DFT results

When the (Ta$_\text{Hf}$ + In$_\text{Hf}$) complex in monoclinic HfO$_2$ (charge +1, spin 1/2, about C1 symmetry, nucleus: Hf with 7 O at 2.04 to 2.23 Å, 2.23 Å from the atom with the most spin) is calculated with HSE (remark: the isotropic part lacks core polarization), the smallest-magnitude principal value of the ¹⁷⁷Hf hyperfine tensor is -13.5 MHz, the ¹⁷⁷Hf HFC principal value A$_{ii}$ (second largest in magnitude) is -14.4 MHz and the ¹⁷⁷Hf HFC principal value A$_{ii}$ (greatest in magnitude) is -16.1 MHz.

We ran HSE on the point defect Co$_\text{Hf}$ in zircon-type HfSiO$_4$ (charge 0, spin 5/2, about Cs symmetry, nucleus: Hf with 8 O at 2.08 to 2.28 Å, 3.84 Å from the atom with the most spin) (remark: hardly checked against measurements for such a metal; the isotropic part lacks core polarization) and found that its smallest-magnitude principal value of the ¹⁷⁷Hf hyperfine tensor is -3.35 MHz, its ¹⁷⁷Hf HFC principal value A$_{ii}$ (second largest in magnitude) is -3.41 MHz and its ¹⁷⁷Hf HFC principal value A$_{ii}$ (greatest in magnitude) is -3.63 MHz.

We ran HSE on Ti on Hf's site next to interstitial H in HfZrO4 in Pc (polar orthorhombic phase, Hf and Zr in alternate (001) planes, charge 0, spin 1/2, about C1 symmetry, nucleus: Hf with 7 O at 2.02 to 2.26 Å, 3.99 Å from the atom with the most spin) (remark: hardly checked against measurements for such a metal; the isotropic part lacks core polarization) and found that its smallest-magnitude principal value of the ¹⁷⁷Hf hyperfine tensor is 1.13 MHz, its ¹⁷⁷Hf HFC principal value A$_{ii}$ (second largest in magnitude) is 1.19 MHz and its ¹⁷⁷Hf HFC principal value A$_{ii}$ (greatest in magnitude) is 1.54 MHz.

We ran HSE on the (V$_\text{La}$ + Hf$_\text{La}$) complex in A-La$_2$O$_3$ (charge -1, spin 1/2, about C1 symmetry, nucleus: Hf with 6 O at 2.07 to 2.15 Å, part of the defect, 3.37 Å from the atom with the most spin) (remark: this charge is never the stable one; not fully relaxed; the isotropic part lacks core polarization) and found that its smallest-magnitude principal value of the ¹⁷⁷Hf hyperfine tensor is -11.4 MHz, its ¹⁷⁷Hf HFC principal value A$_{ii}$ (second largest in magnitude) is -13.2 MHz and its ¹⁷⁷Hf HFC principal value A$_{ii}$ (greatest in magnitude) is -14.5 MHz.